First-principles data

Ag2HgSCl2 (No. 36)
functional: r2SCAN+rVV10
hole mass (along b): 1.1 m_e
hole mass (along c): 5.3 m_e
hole mass (along a): 6.5 m_e

LiBaLaTe3 (Cmcm)
functional: r2SCAN+rVV10
distance to the next valence band: 0.00 eV